First-principles data

[WC] Ta₂TiC₃ [P-3m1, No. 164], (10-10)-oriented surface, 10.8 Å film (remark: doubtful: it includes the strain energy of another functional's geometry): surface energy = 4.21 J m-2
[PBE] Al₇PAs₆ [R3m, No. 160]: cell length a = 4.028 Å, lattice parameter c = 69.06 Å
[r2SCAN+D3(BJ)] InTeI [P2₁/c, No. 14]: average spacing between adjacent layers = 6.986 Å
[PBE+D3(BJ)] TiSnS₃Se [P3m1, No. 156], Te_Se, 1 in 4: substitution energy E_sub = 0.45 eV